Computed values

In4PSb3 (space group Pmm2), neutral In vacancy (next to 4 Sb), 32-atom cell, from the pure elements / r²SCAN (remark: doubtful) / formation energy E<sub>f</sub>: 2.46 eV
(001)-oriented C49 TiSi<sub>2</sub> surface, 8.9 Å thick film / PBEsol / mean distance to the closest neighbouring atom: 2.469 Å / vertical distance between the film's topmost and bottommost nuclei: 7.352 Å / shortest interatomic distance d<sub>min</sub>: 2.371 Å
(010)-oriented ordered Hf<sub>0.5</sub>Zr<sub>0.5</sub>H<sub>2</sub> surface (space group C2/m), 7.0 Å thick film / PBE / work function φ: 2.94 eV
(010)-oriented ordered CuIn<sub>0.5</sub>Al<sub>0.5</sub>O<sub>2</sub> surface (space group C2/m), 6.1 Å thick film / vdW-DF-C09 / valence band maximum below the vacuum level: 4.96 eV
(10-10)-oriented In<sub>6</sub>SbAs<sub>2</sub>P<sub>3</sub> surface (space group P31m), 6.5 Å thick film / HSE06 / calculated E<sub>g</sub> (direct): 1.913 eV
(100)-oriented PtNiGeSi surface (space group Pmn2<sub>1</sub>), 5.3 Å thick film / SevenNet-l3i5 (machine-learned potential) / γ<sub>surf</sub>: 1.22 J/m²
MgPbO<sub>2</sub> (space group P4mm) / HSE06@PBE / calculated electronic band gap: 2.66 eV
ordered In<sub>0.25</sub>Ga<sub>0.5</sub>Al<sub>0.25</sub>P<sub>0.75</sub>As<sub>0.25</sub> (space group Cm) / SevenNet-l3i5 (machine-learned potential) / formation energy per atom: -0.39 eV atom⁻¹